First-principles data

cubic zinc-blende ZnO with Al substituted on 12.5% of the cation sites and 6.25% of the cation sites left vacant for charge compensation, stress-free, one quasi-random Zn39Al6O48 cell / DFT-PBEsol (remark: not checked against measurements) / energy above the wurtzite phase: 19.6 meV per formula unit
gas-phase abstraction Si(CH3)3(N(CH3)2) + NH2 → Si(CH3)3(N(CH2)(CH3)) + NH3 / ωB97M-V//ωB97X-D3(BJ) (remark: this method missed its lab check on activation energies) / ΔH‡ (298 K, doublet path, vs. separated reactants): 10.1 kJ/mol
InP (indium phosphide), Se_P-V_In associate, in its lowest form at each charge / DFT-HSE06 (remark: the spin is unsure) / algebraically smallest eigenvalue of P_ij, the elastic dipole tensor, in the 0 charge state (positive if the crystal expands): -2.2 eV / middle principal value of the elastic dipole tensor P_ij at q = 0 (positive = expands the crystal): -2.2 eV / largest principal value of the elastic dipole tensor in charge state 0 (positive for lattice expansion): 0.9 eV
NbAl₃ (niobium trialuminide) (#139), Ag diffusing by the vacancy mechanism, on Al's site, paired with a vacancy of Al / DFT-r2SCAN / m_Ag at the TS: 0 μB / relaxation volume at the saddle point: 5.0 Å3 / minimum Ag-Al distance at the transition state: 2.42 Å / minimum Ag-Nb distance at the transition state: 2.73 Å
InGaZnO₄ in the amorphous phase, In atom (with a share of the trapped electrons; neighbours O at 2.10, 2.12, 2.18 and 2.34 Å; nearest metal In at 2.93 Å; 1.58 Å from the defect) at an O vacancy with one H 4.2 Å away (charge -1; as H on metal; the missing O was bonded to 2 In, 1 Ga and 1 Zn; the metals nearest to the vacant site are In at 1.6 Å, In at 2.0 Å, Zn at 2.2 Å, Ga at 3.3 Å and Ga at 3.4 Å) / HSE06 on r2SCAN geometries (remark: such values missed their lab check, which had only other elements; a learned potential made the glass; metals trap two of the electrons, and in HSE06 such forms are almost never as stable as charge +1) / nuclear quadrupole interaction constant C_Q(¹¹⁵In): 258 MHz / η (EFG): 0.30
reactant complex (RC) of the protolysis W(CH₃O)Br₄(g) + CH₃OH(g) → W(CH₃O)₂Br₃(g) + HBr(g), doublet / r2SCAN-D4//ωB97X-D3(BJ) (remark: not checked against measurements; strong spin-orbit coupling is left out) / enthalpy relative to the separated reactants at 298 K: -86.5 kJ/mol
Li and Hf co-doped wurtzite GaN (4.17% and 8.33% of cation sites, respectively), stress-free, one quasi-random Ga42Hf4Li2N48 cell / HSE06 on r2SCAN+rVV10 geometries (remark: this method missed its lab check) / calculated band gap (counting any defect levels): 2.8 eV
interstitial Cu near the interface of HfO2/SiO2 on Si(001) (model 2), 2.4 Å into the amorphous SiO2 from interface 3, the second interface of SiO2 with HfO2, bonded to 2 O at charge +1, Fermi level at the VBM of Si, against fcc Cu / DFT-r2SCAN (remark: one site in one model; not checked against measurements) / E^f (q = +1): 1.84 eV
zinc-blende AlAs (F-43m), In migration by the vacancy mechanism, path: the lowest for long-range travel, on Al's site, paired with a vacancy of Al, charge -3 / DFT-r2SCAN (remark: not checked against measurements) / migration energy: 1.93 eV
molybdenum solute at the Σ3[11̄0](112) symmetrical tilt grain boundary in body-centered cubic tungsten, one solute atom per 0.74 nm² / RPBE (remark: the same calculation in r2SCAN missed its lab check) / minimum segregation energy over all sites, relative to a substitutional site in bulk W (negative if bound): -0.04 eV
Si-O bond breaking by OH⁻(aq) in a cluster model of hydrogen silsesquioxane (SiH₃-OSiH₃), 3 further explicit waters, etchant at 1 mol/L, associative path / ωB97M-V/SMD//B3LYP-D4 (remark: this method missed its lab check) / gas-phase electronic energy component of the Gibbs free energy of activation at 25 °C: -71.3 kJ/mol / continuum solvation term of the activation Gibbs energy ΔG‡ at 25 °C: 46.0 kJ/mol / ZPE contribution to ΔG‡ at 25 °C: 6.3 kJ/mol / thermal enthalpy component of the free energy barrier at 25 °C: -2.1 kJ/mol / entropy term (-TΔS) of the free energy barrier at 25 °C: 53.0 kJ/mol
amorphous In-Ga-Zn oxide (In:Ga:Zn = 1:1:2), Zn atom (with a share of the trapped electrons; neighbours O at 1.97, 2.01 and 2.49 Å; nearest metal Ga at 2.58 Å; 1.67 Å from the defect) at an O vacancy with one H 2.2 Å away (charge -1; as H on metal; the missing O was bonded to 2 Ga and 1 Zn; the metals nearest to the vacant site are Ga at 1.6 Å, Zn at 1.7 Å, Ga at 2.7 Å, Zn at 3.1 Å and Zn at 3.2 Å) / r2SCAN ΔSCF (remark: not checked against measurements; a learned potential made the glass; metals trap two of the electrons, and in HSE06 such forms are almost never as stable as charge +1; includes a lasting rearrangement of the glass; without the cell's charged background, about 0.2 eV higher per unit of positive charge) / core-electron binding energy shift ΔCEBE of Zn 2p from the Zn mean in the defect-free film: 0.13 eV
α-quartz SiO2(10-10) with 7.6 vicinal silanols per nm², after replacing 7.6 OH per nm² by F, reaction OH(surface) + HF(g) → F(surface) + H2O(g), 1.31 nm² cell / r2SCAN+rVV10 (remark: not checked against measurements) / cumulative average reaction energy up to this coverage, starting from zero: -0.24 eV / ΔE_r averaged over the coverage interval starting at 5.4 nm⁻² and ending at this coverage: -0.27 eV
zinc blende AlN with In on 4.17% of the cation sites and La on 4.17% of the cation sites, stress-free, one quasi-random Al44In2La2N48 cell / DFT-r2SCAN (remark: not checked against measurements) / energy above the wurtzite phase: 41.9 meV per formula unit
Y₂Si₂O₇ glass, one H2O molecule, at one cell's bottleneck, centred 1.81 Å from the nearest atom of the undisturbed glass, closest contact H to O 1.35 Å, at the transition state / r2SCAN+rVV10 (remark: a learned potential made the glass; bonds of the glass change; for the intact gas, which may also react with the glass; the gas reacts beyond the saddle; a lower path may be missing) / Bader charge q_mol of the molecule: -0.15 e / max. bond length (molecule): 1.069 Å / maximum atomic displacement of the glass: 0.51 Å / glass strain energy: 2.61 eV
single In adatom on suspended single-layer 1H-MoS₂ containing one S vacancy in its upper face, at 6% biaxial tension, where it lands from above / r2SCAN+rVV10 (remark: this method missed its lab check) / height above the mid-plane of the sheet: 2.13 Å